rVV10 gives Se substituting for S (site 7 of 10) in Ta3NbMoS10 (Cm) (1 in 30) (remark: doubtful: the average over energy may be far from the value at the Fermi level itself, and can even change the other way) an electronic density of states near the Fermi level (within about 0.4 eV) of 0.552 states/eV per atom.

SevenNet-0 (machine-learned potential) gives MnFe2PdNi2 (P4/mmm) a VRH shear modulus G of 56.57 GPa, a Hill Young's modulus EH of 148.6 GPa, a C11 of 189.0 GPa, a C12 of 44.08 GPa, a C13 of 133.7 GPa and a C33 of 347.9 GPa.

PET-OMat-S (machine-learned potential) predicts that a phosphorus dopant on a selenium site (P_Se) in Cu2CdSnS2Se2 (Fmm2) (1 out of 8) has a ΔE_sub of 0.84 eV.

optB88-vdW predicts that a (101) film of Ta3WRu2 (about 9 Å thick ({310} on the underlying cubic axes)) has a work function of 4.57 eV.